| crystal | symmetry | case | functional | remark | magnetic moment [Bohr magnetons per atom] |
|---|---|---|---|---|---|
| tetragonal Mn-Pt-Ni compound MnPtNi6 | P4/mmm, no. 123 | superlattice with 2/2 periodicity | LDA | - | 0.73 |
| cubic Ta-Ru-Co-Al compound TaRuCoAl | F-43m, no. 216 | - | optB88-vdW | - | 0.23 |
| monoclinic V4MoWMnFe | Pm, no. 6 | superlattice with 2/2 periodicity | r2SCAN | doubtful: the cells may be in different spin or electronic states, so their differences needn't come from the stated change | 0.10 |
| rhombohedral Er-Ir-Ga compound Er2Ir3Ga | R-3m, no. 166 | - | PBEsol | - | 0.90 |
| PrNi2In | Pmma | - | PBEsol | - | 0.50 |
| tetragonal Mo-Au compound MoAu3 | I4/mmm, no. 139 | - | PBEsol | - | 0.22 |
| orthorhombic Ti-Cr-Au compound TiCrAu10 | Pmmm, no. 47 | superlattice with 1/1 periodicity | PBEsol | - | 0.36 |
| HfTiBr3Cl3 | P31m | 1 + 1 superlattice | HSE06+D3(BJ) | - | 0.00 |
| U2AsPS2 | P4/nmm | 1 + 1 superlattice | OFR2 | - | 0.74 |
| MnSeTe | - | free-standing 2D crystal, parallel-stacked bilayer, Se on top of Te | PBEsol | - | 0.98 |
| orthorhombic Fe-Ni-Co-Al compound FeNiCo6Al4 | Pmmm, no. 47 | superlattice with 1/1 periodicity | PBEsol | - | 0.59 |
| tetragonal BaEuCu2Se2F2 | P4mm, no. 99 | superlattice with 1/1 periodicity | HSE06 | - | 0.88 |
| cubic Mn2FeGe (manganese iron germanide) | F-43m, no. 216 | - | optB86b-vdW | doubtful | 0.51 |
| CrMnP2 | Pmn21 | - | r2SCAN | - | 0.74 |
| Au2MnRhS4 | P2/c | 2 + 2 superlattice | HSE06 | doubtful: the cell isn't fully relaxed | 0.50 |
| Ta4V2FeRu | P4/mmm | 1 + 1 superlattice | PBEsol | - | 0.03 |